Task: estimate the r2SCAN result for LiTi2Cu4In [R-3m].
Answer: G-modulus 46 GPa and elastic modulus 122 GPa

Task: estimate the PBE result for Ir3Ni4Re [P-4m2, no. 115].
Answer: G-modulus 131.4 GPa and elastic modulus 342 GPa

Q: What does r2SCAN+rVV10 give for AgHgSbTe3 [Cc]?
A: The G-modulus is 8 GPa and the elastic modulus is 22 GPa.

Q: What does r2SCAN give for BaP3 [C2/m, no. 12]?
A: The G-modulus is 25 GPa and the elastic modulus is 64 GPa.